With DFT (PBEsol), we obtain for BiNbO<sub>4</sub> in C2, No. 5 (on the lattice of BiVO4) a median energy of optical transitions of 6.641 eV.

With DFT (PBEsol), we obtain for ScCuO<sub>2</sub> in C2/m, No. 12 (remark: doubtful: it relaxed to a cell whose proportions differ from the given one's by over 8%) a median energy of optical transitions of 5.212 eV.

Calculations on Cl1 Li2 O1 Rb1 in P4/mmm with HSE06 hybrid DFT yield a median energy of optical transitions of 10.73 eV.

With G0W0+BSE, we obtain for Rb<sub>2</sub>NaInCl<sub>6</sub> in Fm-3m, No. 225 a median energy of optical transitions of 10.70 eV.